Calculated properties

crystal & space group & functional & calculated band gap E$_g$ [eV] \\
\hline
Li4HfTe4 & I-42m & r²SCAN+rVV10 & 2.43 \\
Ca$_2$Ag$_{12}$Ga$_5$ & R$\bar{3}$m & r2SCAN & 0.00 \\
Ag$_2$SiS$_3$ & P2$_1$/c & r²SCANh & 2.51 \\
K$_3$O(NO$_2$) & I4cm & an optimally tuned hybrid & 1.99 \\
V$_{12}$MnGe$_3$ & Pmmm & r2SCAN & 0.00 \\
Hg3InI4 & Cmcm & HSE06 & 0.00 \\
Zn32Ta15SbO72 & P3 & r2SCAN & 3.54 \\
Hf$_2$ZrN$_4$ & I$\bar{4}$2d & HSE06 & 1.77 \\